Q: What does PET-MAD-S 1.6 (machine-learned potential) give for substitutional gold on the mercury site in orthorhombic ordered Cd₀.₇₅Hg₀.₂₅Se (space group Pmn2₁, orthorhombic) (1/4 substitution)?
A: The substitutional energy is 1.27 eV.

Task: estimate the PET-OMat-S (machine-learned potential) result for substitutional silver on the silicon site (site 1 of 3) in cubic Fe₁₁Si₅ (space group Pm-3m, cubic) (1/10 substitution).
Answer: substitutional energy 3.41 eV

Q: What does BEEF-vdW give for substitutional phosphorus on the bismuth site in tetragonal Sr₂Ca₂SbBiO (space group I4mm, tetragonal) (1/5 substitution) (remark: doubtful: it includes the strain energy of another functional's geometry)?
A: The substitutional energy is -0.41 eV.

Q: What does DFT-r2SCAN give for substitutional sodium on the tin site in chalcopyrite ZnSnP₂ (1/8 substitution)?
A: The substitutional energy is 1.94 eV.

Q: What does PET-OMat-S (machine-learned potential) give for substitutional tungsten on the vanadium site (next to 3 Ge and 7 Si) in orthorhombic V₂Mo₂Ge₃Si₅ (space group Amm2, orthorhombic) (1/6 substitution)?
A: The substitutional energy is 0.27 eV.

Task: estimate the DFT-HSE06 result for In substituting for Al in TaIr3Al2 (space group P4/mmm) (1 in 8) (remark: doubtful: it includes the strain energy of another functional's geometry).
Answer: substitutional energy 2.73 eV

Q: What does PET-OMat-S+D3(BJ) (machine-learned potential) give for substitutional zinc on the gallium site in tetragonal GaAl₃As₂Sb₂ (space group P-4m2, tetragonal) (1/4 substitution)?
A: The substitutional energy is 0.46 eV.

Task: estimate the PET-OMat-S (machine-learned potential) result for substitutional gold on the germanium site in cubic Fe₁₃Ge₃ (space group Pm-3m, cubic) (1/6 substitution).
Answer: substitutional energy 1.27 eV

Task: estimate the PET-OMAD-S (machine-learned potential) result for substitutional bismuth on the selenium site (6-fold site) in orthorhombic BaCu₄Se₃ (space group Cmcm, orthorhombic) (1/12 substitution).
Answer: substitutional energy 1.55 eV

Q: What does vdW-DF-cx give for substitutional scandium on the niobium site (next to 2 Al, 6 Mo and 6 Nb) in monoclinic Nb₆Mo₅Al (space group C2/m, monoclinic) (1/12 substitution) (remark: doubtful: it includes the strain energy of another functional's geometry)?
A: The substitutional energy is 0.41 eV.

Task: estimate the DFT-PBEsol result for Li substituting for Ga in LaRu2Ga2B (space group P4/mmm) (1 in 8).
Answer: substitutional energy 1.44 eV

Q: What does r2SCAN+SOC give for substitutional tellurium on the sulfur site (next to 2 La and 4 Y) in rhombohedral La₃Y₅S₈ (space group R-3m, rhombohedral) (1/16 substitution) (remark: doubtful: it includes the strain energy of another functional's geometry)?
A: The substitutional energy is 1.85 eV.

Q: What does DFT-PBEsol give for substitutional gold on the platinum site (next to 8 Ni and 4 Pt) in orthorhombic Pt₃Ni₅ (space group Cmmm, orthorhombic) (1/12 substitution)?
A: The substitutional energy is 0.52 eV.

Q: What does DFT-PBEsol give for substitutional palladium on the nickel site (site 2 of 3) in orthorhombic Fe₃Ni₅ (space group Cmmm, orthorhombic) (1/20 substitution)?
A: The substitutional energy is 0.26 eV.

Task: estimate the DFT-r2SCAN result for substitutional lead on the sodium site in orthorhombic Na₂AgP (space group Cmcm, orthorhombic) (1/16 substitution).
Answer: substitutional energy 1.60 eV

Q: What does DFT-HSE06 give for substitutional sulfur on the nitrogen site (site 1 of 3) in hexagonal ZrNb₂N₃ (space group P-6m2, hexagonal) (1/24 substitution)?
A: The substitutional energy is 3.00 eV.

Task: estimate the DFT-PBEsol result for Sn substituting for P (next to 3 Al and 1 Ga) in Ga2AlPSb2 (space group P1) (1 in 6).
Answer: substitutional energy 1.31 eV

Task: estimate the DFT-r2SCAN result for Mn substituting for Fe in FeIrO4 (space group I41md) (1 in 4) (remark: doubtful: the cells may be in different spin or electronic states, so their differences needn't come from the stated change).
Answer: substitutional energy -1.71 eV

Task: estimate the r2SCAN+D3(BJ) result for substitutional gallium on the indium site (14-fold site) in rhombohedral Ca₄MgIn₃ (space group R-3m, rhombohedral) (1/12 substitution).
Answer: substitutional energy 0.31 eV

Q: What does DFT-r2SCAN give for substitutional cadmium on the aluminum site in tetragonal NbNiAl₂ (space group P4/mmm, tetragonal) (1/16 substitution)?
A: The substitutional energy is 1.51 eV.

Q: What does PET-OMAD-S (machine-learned potential) give for W substituting for Si (site 2 of 2) in Pd2Si (space group P31m) (1 in 9)?
A: The substitutional energy is 3.23 eV.

Task: estimate the DFT-PBEsol result for substitutional lead on the tungsten site in orthorhombic WP₂ (space group Cmc2₁, orthorhombic) (1/12 substitution).
Answer: substitutional energy 5.45 eV

Task: estimate the DFT-PBEsol result for Ta substituting for Ti in TiS (space group P63/mmc) (1 in 18).
Answer: substitutional energy 1.25 eV

Task: estimate the r2SCAN+rVV10 result for substitutional cadmium on the palladium site in tetragonal TiPd₂ (space group I4/mmm, tetragonal) (1/18 substitution).
Answer: substitutional energy 0.31 eV

Task: estimate the BEEF-vdW result for substitutional silicon on the germanium site in tetragonal Ag₂ZnGeTe₄ (space group I-4, tetragonal) (1/4 substitution) (remark: doubtful: it includes the strain energy of another functional's geometry).
Answer: substitutional energy 0.02 eV

Q: What does DFT-PBEsol give for substitutional mercury on the indium site in cubic NbMn₄In (space group F-43m, cubic) (1/4 substitution)?
A: The substitutional energy is 0.61 eV.

Task: estimate the optB86b-vdW result for substitutional aluminum on the boron site in tetragonal Sc₂Rh₅GaB₂ (space group P4/mbm, tetragonal) (1/8 substitution) (remark: doubtful: it includes the strain energy of another functional's geometry).
Answer: substitutional energy 0.83 eV

Q: What does MACE-MPA-0 (machine-learned potential) give for S substituting for O (site 2 of 4) in InCuGa2O4 (space group P-1) (1 in 16)?
A: The substitutional energy is 2.28 eV.

Q: What does DFT-HSE06 give for substitutional silicon on the aluminum site (site 3 of 6) in trigonal RuCu₃Al₆ (space group P3m1, trigonal) (1/24 substitution) (remark: doubtful: it includes the strain energy of another functional's geometry)?
A: The substitutional energy is 0.36 eV.

Task: estimate the r2SCAN+SOC result for Y substituting for Ti in TiCoSi (space group P31m) (1 in 9).
Answer: substitutional energy 1.43 eV

Task: estimate the rev-vdW-DF2 result for Ta substituting for Nb in NbRuCu (space group I4mm) (1 in 9) (remark: doubtful: it includes the strain energy of another functional's geometry).
Answer: substitutional energy -0.21 eV

Task: estimate the DFT-PBEsol result for Lu substituting for Y in YTaN2 (space group P63/mmc) (1 in 8).
Answer: substitutional energy -0.22 eV